First-principles data

| crystal | symmetry | case | theory | remark | result |
|---|---|---|---|---|---|
| LiAg | Cmcm | - | r²SCAN | - | N(E) within ~0.2 eV of E_F 0.261 states/eV per atom; average band velocity magnitude at E_F 10.05 10⁵ m/s |
| tetragonal Nb₂NaCsO₆ | P4/mmm | - | MACE-MPA-0 (machine-learned potential) | - | minimum optical phonon frequency ω_min at the Γ point (imaginary modes negative) -269.1 cm-1 |
| tetragonal Hf₂LaKSe₆ | P4/mmm | fixed KLaRu₂Se₆ cell | WC | doubtful | N(E) within ~0.2 eV of E_F 0.059 states/eV per atom |
| CrC | Fm-3m | - | GGA-PBE | - | volume 8.4 Å³/atom |
| PbSnBi2 | R3m | - | GGA-PBE | doubtful | N(E) within ~0.2 eV of E_F 0.244 states/eV per atom |
| orthorhombic MoWN₂ | Pmma | - | GGA-PBE | doubtful: it includes the strain energy of another functional's geometry | ΔE relative to the Cm configuration 6.748 meV per atom |
| CsRbTiCl6 | F-43m | - | GGA-PBE | - | formation energy per atom -1.86 eV/atom |
| cubic TlSr | Pm-3m | - | GGA-PBEsol | - | N(E) within ~0.2 eV of E_F 0.566 states/eV per atom; average band velocity magnitude at E_F 7.771 10⁵ m/s |
| Ba3HfSn2O9 | P4/mmm | - | r²SCAN | - | formation energy per atom -2.92 eV/atom |
| Li3CuF6 | P21/c | - | LDA+U | - | magnetization M 0.20 μB per atom |
| triclinic Al₂Ga₂ScN₅ | P-1 | - | GGA-PBE | - | formation energy per atom -0.82 eV/atom |
| orthorhombic PdNi₂TaTi₂Ge₃ | Amm2 | (001)-plane biaxial strain: +1.5% | vdW-DF | - | strain energy 5.561 meV per atom; mean in-plane stress (negative in compression) 3.578 GPa |